{"compound": "hydroxylated α-cristobalite SiO₂(101) (single silanols, 4.9 OH/nm²)", "system": "reaction O-SiH2I* + N2O → O-SiHI(OH)* + N2 (oxidant's insertion; following O-H* + SiH2I2 → O-SiH2I* + HI; the grafted Si is bonded to one O of the surface), in-plane supercell area of 1.63 nm²", "method": "r²SCAN+rVV10", "remark": "not checked against measurements", "activation energy from the adsorbed state [eV]": 1.87, "E_TS relative to the separated reactants [eV]": 1.55, "ΔE‡_rev (adsorbed products → TS) [eV]": 5.82, "maximum rise in energy from any state to a later one on the full reaction and desorption profile [eV]": 1.87}